DFT results

Calculations on gaseous Si3H8⁺ (doublet, cation of: trisilane) with ωB97X-D3(BJ) yield a zero-point energy of 1.798 eV. Calculations on gaseous YCl3(NHMe2)⁻ (doublet, anion of: trichloro(dimethylamine)yttrium) with ωB97X-D3(BJ) yield a zero-point energy of 2.672 eV.